DFT results

When Ge$_2$Te$_3$ in P6$_3$/mmc is calculated with rev-vdW-DF2, the formation energy is -0.04 eV per atom.